First-principles data

At the BLYP+D3 level, the trigonal RbTlS(11-20) surface (P3m1, no. 156) (10.7 Å film) shows an ionization energy of 3.22 eV. At the HSE06@PBE level, the trigonal GaAl2As3(11-20) surface (P3m1, no. 156) (4.0 Å film) shows an ionization energy of 5.93 eV. According to LDA, the (001) surface of Li9BiSb2 (Immm) (13.9 Å film) has an ionization energy of 3.91 eV. At the LDA level, the (100) surface of Cd4ZnTe5 (I-4) (15.2 Å film) shows an ionization energy of 5.26 eV. At the r2SCAN+D4 level, a nanosheet of rhombohedral BiSbTe3 (R3m, no. 160) (3 layers) (remark: doubtful) shows an ionization energy of 5.05 eV. At the HISS level, the tetragonal FrLiMgTe2(100) surface (I-4m2, no. 119) (11.5 Å film) (remark: doubtful: the cells may differ in a second way, such as a distortion that only some of them made, so their differences needn't come from the stated change) shows an ionization energy of 5.11 eV. At the LDA level, a sheet of Mo2S3Se (Pmc21) (1 layer) (remark: doubtful) shows an ionization energy of 6.07 eV. At the r2SCAN+rVV10+SOC level, the rhombohedral Ca4N2BrI(11-20) surface (R-3m, no. 166) (9.3 Å film) shows an ionization energy of 3.53 eV. According to r2SCAN+D3(BJ), the orthorhombic Hg2ZnO3(100) surface (Cmc2_1, no. 36) (10.5 Å film) has an ionization energy of 5.45 eV. At the r2SCAN+D3(BJ) level, a sheet of HfZrVS6 (Cm) (2 layers) (remark: doubtful) shows an ionization energy of 6.33 eV. At the HISS+SOC level, the monoclinic BiGaO3(001) surface (P2_1/c, no. 14) (15.1 Å film) shows an ionization energy of 6.87 eV. According to vdW-DF2, a nanosheet of monoclinic MgGe2I6 (C2/m, no. 12) (2 layers) has an ionization energy of 5.87 eV.